Computed values

amorphous In-Ga oxide (In:Ga = 2:1), O atom (neighbours Ga at 1.84 Å (which has 4 O), In at 2.14 Å (5 O), In at 2.15 Å (6 O)), defect-free, quenched sample 6, 1 eV broadening, energy scale calibrated to ZnO's measured peak by LAK with a full core hole on r²SCAN geometries (remark: not checked against measurements; a learned potential made the glass) => oxygen K-edge photoabsorption cross section at peak 1 of 4 1.01 Mb, maximum cross-section σ_max of O K-edge absorption peak 2 of 4 0.63 Mb, maximum cross-section of the 3rd of 4 peaks in the O K-edge absorption spectrum 0.66 Mb, cross section at the 4th of 4 maxima in the O K-edge XANES 0.36 Mb
amorphous oxide with a metal composition of In:Ga:Zn = 4:2:3, O atom (neighbours Ga at 1.90 Å (which has 4 O), Zn at 2.06 Å (4 O), In at 2.10 Å (4 O), In at 2.29 Å (5 O); 2.2 Å from the defect) at an O vacancy (charge +2; the missing O was bonded to 2 In, 1 Ga and 1 Zn; nearest metals In at 2.1 Å, Zn at 2.3 Å, Ga at 2.5 Å, In at 2.7 Å and In at 3.4 Å), broadened by 1 eV, energy scale aligned to the experimental peak of ZnO by r²SCAN with half a core hole (remark: not checked against measurements; a learned potential made the glass) => oxygen K-edge photoabsorption cross section at peak 1 of 4 0.98 Mb, maximum cross-section σ_max of O K-edge absorption peak 2 of 4 0.97 Mb, maximum cross-section of the 3rd of 4 peaks in the O K-edge absorption spectrum 0.92 Mb, cross section at the 4th of 4 maxima in the O K-edge XANES 0.59 Mb